Calculated properties

| Formula | Symmetry | Case | Method | Adsorption energy E_ads of CO calculated using HSE06 with the D4 dispersion correction [eV] |
|---|---|---|---|---|
| monoclinic CdI4Mn | C2/m | (100) facet | the study of adsorption in HSE06+D4 (starting from r2SCAN's structures) | -0.09 |
| hexagonal RbTe2Y | P63/mmc | (10-10) facet | the study of adsorption in HSE06+D4 (starting from r2SCAN+rVV10's structures) | -0.62 |
| tetragonal Ca2P3Pt7Ti | I-4m2 | (116) facet | the study of adsorption in HSE06+D4 (starting from r2SCAN's structures) | -1.275 |
| ScGa7N8 | Cm | (001) surface | the study of adsorption in HSE06+D4 (starting from r2SCAN's structures) | -1.35 |
| tetragonal CuGaTe4Zn2 | I-42m | (001) facet, slab: large | the study of adsorption in HSE06+D4 (starting from r2SCAN's structures) | -0.26 |